Calculated properties

1. Rh(001) on Li3PO4(110) (lithiophosphate structure): r2SCAN+rVV10 equilibrium interface separation d$_{eq}$ 2.22 angstrom
2. V(110) on CaZrO3(001) (orthorhombic perovskite structure): r2SCAN+rVV10 equilibrium interface separation d$_{eq}$ 1.30 angstrom